First-principles data

We ran DFT (r2SCAN) on LaAu2Al (space group Pnma) and found that its spectral reflectance R(λ) at 450 nm is 52 %, its spectral reflectance R(λ) at 550 nm is 57 %, its spectral reflectance R(λ) at 633 nm is 57 % and its spectral reflectance R(λ) at 650 nm is 57 %.
When LaNiCu (space group Pmma) is calculated with DFT (r2SCAN), the average atomic basin volume of lanthanum from Bader analysis is 22.2 Å3, the average atomic basin volume of nickel from Bader analysis is 18.0 Å3 and the average atomic basin volume of copper from Bader analysis is 19.4 Å3.
We ran r2SCAN+U on AgNi(SO4)F (space group P-1) and found that its average atomic basin volume of silver from Bader analysis is 18.2 Å3, its average atomic basin volume of nickel from Bader analysis is 8.8 Å3, its average atomic basin volume of sulfur from Bader analysis is 3.5 Å3, its average atomic basin volume of oxygen from Bader analysis is 13.0 Å3 and its average atomic basin volume of fluorine from Bader analysis is 11.8 Å3.
When C18H10Cl2N2O4 (space group P21/c) is calculated with r2SCAN+rVV10, the energy above the hull (EAH) is 317 meV per atom, the cohesive energy (E$_{coh}$) is 5.34 eV atom⁻¹ and the ρ is 1.78 g/cm^3.
We ran hybrid DFT (HSE06) on orthorhombic samarium aluminate (remark: 4f levels left out) and found that its calculated min. direct gap is 6.21 eV.
We ran DFT (r2SCAN) on Mg$_{2}$ZrNi intermetallic (space group No. 99) and found that its logarithmic derivative of the magnetic moment with respect to volume is -1.38 and its K is 61.1 GPa.
When the potassium hafnium sulfide K$_{3}$HfS$_{3}$ (space group No. 12) is calculated with r2SCAN+rVV10, the 3p orbital population per K atom (occupied states) is 6.0, the mean energy of the filled potassium 3p states measured from the valence band edge is -15.90 eV, the 5d orbital population per Hf atom (occupied states) is 3.0, the 3p orbital population per S atom (occupied states) is 5.0 and the mean energy of the filled sulfur 3p states measured from the valence band edge is -4.26 eV.
When the scandium zinc antimonide Sc$_{2}$ZnSb (space group No. 38) is calculated with DFT (r2SCAN), the unscreened plasma frequency is 3.25 eV, the square root of the mean-square Fermi velocity is 3.60 ×10⁵ m/s, the bulk resistivity × electron mean free path is 17.2 ×10⁻¹⁶ Ω m², the lowest plasma frequency ω$_{p}$ is 2.47 eV, the largest principal plasma frequency is 4.11 eV and the product of resistivity and electron mean free path along the most favourable axis is 10.7 ×10⁻¹⁶ Ω m².